Calculated properties

amorphous HfO2 on monolayer MoS2, O atom (bonded to 1 H at 1.01 Å and 3 Hf at 2.23 to 2.28 Å; bonded to the added H; 3.7 Å into the amorphous HfO2 from the interface) at interstitial H (charge +1; 3.7 Å into the amorphous HfO2 from the interface) in a stack / r²SCAN ΔSCF on HSE06+D3(BJ) geometries (remark: atoms' shifts narrowly missed their lab check; one small model of the interface) / O 1s chemical shift from the average binding energy in the bulk-like region of the amorphous HfO2 in the absence of the defect: 1.21 eV
silanol-terminated α-quartz SiO2(0001) slab (geminal SiOH: 9.7 nm⁻²), C atom (in CF2; bonded to 2 F, and to O and Si of the surface) of reacted CF2 (turned into CHF2O (with OH from the slab, on Si)), at a coverage of 0.70/nm² / PBEsol ΔSCF on r²SCAN+rVV10 geometries (remark: its lab check passed, but had no case like this; other products may be lower) / C 1s XPS binding energy referred to the vacuum level of the surface before adsorption and calibrated to a single measured peak: 295.87 eV
clean W(110) surface, reaction MoCp2H2 → C10H11Mo* + H* (by C-H scission; MoCp2H2 = bis(cyclopentadienyl)dihydridomolybdenum) at a full inhibitor layer of acetic acid (bound by AcOH → C2H3O2* + ½ H2; 7.4 per nm²), less one molecule per cell,, 1.48 nm² supercell, gas pressure 10 Pa / transition-state theory on optB88-vdW//r²SCAN+rVV10 (remark: not checked against measurements; a higher saddle may lie on the way; a product has no bond to the surface, and might desorb; with estimated vibrations) / log10 of the site-normalised net rate (s⁻¹) at 150 °C, parallel reactions not considered: -33.9 / log10 of the site-normalised net rate (s⁻¹) at 250 °C, parallel reactions not considered: -27.6 / log10 of the site-normalised net rate (s⁻¹) at 350 °C, parallel reactions not considered: -23.3
hydroxylated α-Al2O3 (0001) facet with bridge-bonded OH at a surface concentration of 15.3/nm², Hf atom (bonded to 4 F, and to 3 O of the surface) of intact adsorbed HfF4, at a coverage of 0.73/nm² / PBEsol ΔSCF on r²SCAN+rVV10 geometries (remark: not checked against measurements; less sure for a transition metal in a compound) / EB(Hf 4f7/2) − EB(Hf 4f7/2 of Hf bonded to 4 F in gas-phase HfF4): -4.40 eV
beta-Ga2O3 (C2/m, No. 12), complex of an O interstitial and an Al-for-Ga substitution, net charge 0, Ga and O sites with Ga–O bond lengths of 1.94–2.07 Å (×6) and 1.84–1.94 Å (×3) respectively / r2SCAN (remark: such values missed their lab check, which had only other elements) / Ga 2p initial-state CLS (binding-energy scale, perfect-crystal reference) of one atom at a distance of 2.3 Å from the defect centre: 0.02 eV / Ga 2p initial-state CLS (binding-energy scale, perfect-crystal reference) of one atom at a distance of 2.7 Å from the defect centre: 0.22 eV / Ga 2p initial-state CLS (binding-energy scale, perfect-crystal reference) of one atom at a distance of 3.4 Å from the defect centre: -0.03 eV / Ga 2p initial-state CLS (binding-energy scale, perfect-crystal reference) of one atom at a distance of 4.2 Å from the defect centre: -0.02 eV
Al2O3 on As-terminated In0.5Ga0.5As(001), As atom (bonded to 2 Ga at 2.40 to 2.50 Å and 2 In at 2.64 to 2.72 Å; 3.2 Å from the defect's centre; 4.0 Å into the In0.5Ga0.5As from the interface) at O on As's site with added H (charge +2; 3.0 Å into the In0.5Ga0.5As from the interface) in a stack / r²SCAN ΔSCF on HSE06 geometries (remark: atoms' shifts narrowly missed their lab check; one small model of the interface; the alloy is an ordered stand-in) / ΔEB(As 3d) with respect to the mean EB inside the In0.5Ga0.5As without the defect: 0.53 eV
AbA BcB CaC AbA BcB CaC AbA BcB-stacked 8-layer WS2, atomic planes listed from the bottom, A/B/C for anions and a/b/c for cations / LDA (remark: not checked against measurements) / interlayer spacing between layers 1 and 2 from the bottom (nearest atomic planes): 2.937 Å / interlayer spacing between layers 2 and 3 from the bottom (nearest atomic planes): 2.939 Å / interlayer spacing between layers 3 and 4 from the bottom (nearest atomic planes): 2.938 Å / interlayer spacing between layers 4 and 5 from the bottom (nearest atomic planes): 2.937 Å / interlayer spacing between layers 5 and 6 from the bottom (nearest atomic planes): 2.938 Å / interlayer spacing between layers 6 and 7 from the bottom (nearest atomic planes): 2.939 Å
fluorite-type LuH2 / PBEsol / a: 4.958 Å [experiment: a = 5.033 Å (fluorite type)]